First-principles data

| formula | symmetry | system | method | remark | result |
|---|---|---|---|---|---|
| (101) surface of α-cristobalite SiO2 with a single-silanol density of 4.9 nm⁻² | - | O atom (in C5CrO5; bonded to C) of the adsorbed product of the step Cr(CO)6 → Cr(CO)5* + CO, coverage 0.61 per nm² | r2SCAN ΔSCF on r2SCAN+rVV10 geometries | its lab check passed, but had no case like this; the product may have lower forms | O 1s binding energy (referenced to the vacuum level of the adsorbate-free surface, calibrated to one measured line) 538.25 eV; O 1s CLS relative to the substrate component 0.28 eV; initial-state contribution to the O 1s core-level shift relative to the substrate peak 0.81 eV; ΔBE_final(O 1s) vs. substrate peak -0.53 eV |
| reaction Ru(C2H5)Cp(CO)2* → RuCp(CO)2* + C2H5* on Ru(0001) precovered with 5.0 C2H5 per nm² | - | 1.59 nm² cell | harmonic transition-state theory on optB88-vdW//rev-vdW-DF2 | the same calculation in rev-vdW-DF2 missed its lab check on clean surfaces' barriers; the layer rearranges into a higher form than its reference, and a lower one may exist; the search may have missed a lower arrangement of the layer; any barrier to entering the layer is left out; may be too fast, as any rise to the separated fragments isn't counted | log10 of the probability of reaction per impinging gas molecule at 300 °C, provided the layer does not block it -1.7 |
| wurtzite AlN | P6_3mc | Y dopant on an Al site neighboring a Ti dopant on an Al site (Y_Al–Ti_Al), charge 0, spin 1/2, about Cs symmetry, nucleus: Ti with 4 N at 1.96 to 2.05 Å, part of the defect and with the most spin | HSE | - | ∫(ρ↑ − ρ↓) dV over the atom's Voronoi cell 0.828 electrons; site-projected net spin of s character (PAW sphere) 0.007 electrons; p-projected spin magnetization within the atom's PAW sphere 0.005 electrons; integrated d spin density inside the atomic PAW sphere 0.781 electrons |
| solid Al2(tBu)4(C2H5N2)(NH2) (C2H5N2 has SMILES C=N[N-]C) | - | molecular crystal, space group P21/c, 4 formula units per primitive cell | r2SCAN-D4//rev-vdW-DF2 | the same calculation in rev-vdW-DF2 missed its lab check on differences between like compounds | electronic energy change on sublimation (no vibrational terms) 115.4 kJ mol⁻¹; ΔH_sub(298 K) estimated as ΔE_static − 2RT 110.5 kJ mol⁻¹; D4 vdW part of the vibrationless sublimation energy 79.3 kJ mol⁻¹ |
| TS geometry for migration of atomic boron into the PtSi(011) surface terminated by Si | - | axes b < a < c, 1.3 B atoms/nm², between its most stable site on the surface and that up to 2.37 Å deep | rev-vdW-DF2 | the saddle leads to a state with a displaced host atom | perpendicular height of boron measured from the outermost atoms of the clean surface -0.72 Å; nearest-neighbor B–Si distance 2.04 Å; nearest-neighbor B–Pt distance 2.08 Å; q_Bader(B) -0.34 e |
| m-HfO2(-111) fluorinated to 18.3 F atoms/nm² | - | one impact of a neutral 25 eV He atom, incident along the normal, aimed at a point 0.1 Å from the highest Hf atom, on a line that passes 0.54 Å from F 1.8 Å above the top and 0.10 Å from Hf at the top, slab at 0 K, depths below the host's highest atom, negative above it | r2SCAN molecular dynamics | one trajectory, not a mean | increase in potential energy at t = 0.4 fs 0.01 eV; increase in potential energy at t = 2.2 fs 0.10 eV; increase in potential energy at t = 4.1 fs 1.39 eV; increase in potential energy at t = 6.2 fs 10.87 eV; increase in potential energy at t = 7.2 fs 14.40 eV; increase in potential energy at t = 9.4 fs 4.15 eV |
| hydroxylated α-Al2O3(0001) slab bearing 15.3 bridging OH per square nanometer of surface | - | band of the bend of OH bonded to two Al (mixed with the symmetric N-C stretch of CH3 bonded to N; rock of CH3 bonded to N; the higher in wavenumber of 2 such; one mode per cell) at the reacting site after the step O-H* + SiMe2(NMe2)2 → O-SiMe2(NMe2)* + HNMe2, 1.4 nm² cell | rev-vdW-DF2 | not checked against measurements; the product may have lower forms | infrared intensity I⊥ (per cell, field perpendicular to the surface plane) 0.4 km/mol |
| 4H-SiC | P6_3mc | Rh interstitial (Rh_i), 4H polytype, charge 0, spin 1/2, about C1 symmetry, nucleus: Si with 4 C at 1.85 to 2.01 Å and 1 Rh at 2.30 Å, 1.93 Å from the atom with the most spin | PBEsol on HSE06 geometries | - | ∫(ρ↑ − ρ↓) dV over the atom's Voronoi cell 0.004 electrons |
| monoclinic (P21/c) Hf0.5Zr0.5O2 with Ta on 12.5% of the cation sites and N on 6.25% of the anion sites | - | stress-free, one quasi-random Hf14Zr14Ta4O60N4 cell | GGA-PBEsol | not checked against measurements | mean optical dielectric constant 5.50 |
| parallel bilayer of H-WTe2 on ZrS2 in AbC BcB stacking | - | sites lettered from the bottom, anions in capitals, strained to a common lattice | HSE06-D3(BJ) on r2SCAN+rVV10 geometries | not checked against measurements; rough, as the gap is nearly or fully closed | potential step ΔV (upper minus lower vacuum) 161.7 mV |
| CuSbP2S6 monolayer with the CuInP2S6 prototype structure | - | in a form with the mobile ion in the middle plane, moved towards the other metal, on the polar form's lattice | GGA-PBEsol | not checked against measurements | E − E_polar 113.51 meV per 10-atom cell |
| Pt(111)/Pca2_1-Hf0.5Zr0.5O2(111)/Pt(111) junction in short circuit | - | 6 cation planes thick, ordered alloy, fcc Pt strained to fit the film, abrupt single-domain model, polarization counted from cubic fluorite, with La in place of all the outermost cations and 1/2 O removed for each outermost cation at its top interface, polarized toward the top interface | LDA on r2SCAN+rVV10 geometries | not checked against measurements; an electrode reconstructed | out-of-plane electric field E_film (negative if opposed to the polarization P) 3.3 MV/cm |
| gaseous GaMe(OMe)2 | - | name: dimethoxo(methyl)gallium | binary-encounter-Bethe (BEB) theory on G0W0 levels//ωB97X-D3(BJ) | not checked against measurements | incident electron energy at maximum ionization cross section 82 eV |
| freestanding anatase-phase (I41/amd) TiO2 nanosheet with (101) faces and 6 cation layers | - | 2×1 cell, bare, doped with 2 Sc for Ti and 1 O vacancy per 39 Å² cell, dopants in the outermost cation layer | r2SCAN+rVV10 | not checked against measurements; the k-mesh can miss a band edge | ionization energy (IE) on the side nearer the dopant atoms 6.99 eV; ionization energy at the surface far from the dopants 7.64 eV; electron affinity (EA) at the face closest to the dopants 4.40 eV; electron affinity Eea of the film face away from the dopants 5.05 eV; computed VBM–CBM gap (counting any surface states) 2.59 eV |
| amorphous Ga-Zn oxide (Ga:Zn = 1:2) | - | Ga atom (bonded to 4 O; 3.39 Å from the defect) at an O vacancy (charge 0; the missing O was bonded to 1 Ga and 3 Zn; nearest metals Ga at 1.4 Å, Zn at 2.0 Å, Zn at 2.4 Å, Zn at 2.5 Å and Ga at 3.4 Å) | r²SCAN | such values missed their lab check; a learned potential made the glass; includes a lasting rearrangement of the glass | ⁷¹Ga quadrupole coupling constant (C_Q) 8.1 MHz; asymmetry ηQ of the quadrupole coupling tensor 0.74 |
| gas-phase reaction of SiH2Cl2 and Si(CH3)3(N(CH3)2) yielding SiHCl2N(CH3)2 and SiH(CH3)3 | - | - | ωB97X-D3(BJ) | - | Si–N internuclear separation for the new bond in the first-listed product 1.69 Å; MBO of the newly formed Si–N bond in product 1 1.24; Hirshfeld partial charge on the Si atom of the first product 0.37 e; Si-H bond length in the second product (bond formed by the reaction) 1.49 Å; second-product Mayer bond order for the newly created Si–H bond 0.94; q(Si) (Hirshfeld, second product) 0.36 e |